DFT results

According to rev-vdW-DF2, the reaction cyclo[CCHCH2CHCHCHCHCH]* → cyclo[CCCH2CHCHCHCHCH]* + H* on Rh(100) has a C-H bond length in the transition state (breaking bond) of 1.56 Å, a ν‡ (magnitude of the imaginary frequency, fixed slab) of 777 cm^-1, a net charge on the adsorbate at the saddle point (Bader partitioning) of -0.44 e and a ZPE correction to the forward barrier of -0.15 eV. According to rev-vdW-DF2, the elementary step CH₃CH(CH₃)OH* → CH₃CH(CH₂)OH* + H* on the Ru(0001) surface precovered by 3.1 Me-amd nm⁻² (1.59 nm² cell, Me-amd: N,N'-dimethylacetamidinate) (remark: the barrier may be too high, as the path starts above the reactants' lowest state) has a C-H bond length in the transition state (breaking bond) of 1.55 Å, a ν‡ (magnitude of the imaginary frequency, fixed slab) of 850 cm^-1, a net charge on the adsorbate at the saddle point (Bader partitioning) of -0.31 e and a ZPE correction to the forward barrier of -0.16 eV. At the rev-vdW-DF2 level, the reaction Ir(MeCp)(chd)* → Ir(cyclo[C(CH2)CHCHCHCH])(chd)* + H* on Ir(100) (chd: 1,3-cyclohexadiene) shows a C-H bond length in the transition state (breaking bond) of 1.37 Å, a ν‡ (magnitude of the imaginary frequency, fixed slab) of 413 cm^-1, a net charge on the adsorbate at the saddle point (Bader partitioning) of 0.18 e and a ZPE correction to the forward barrier of -0.15 eV.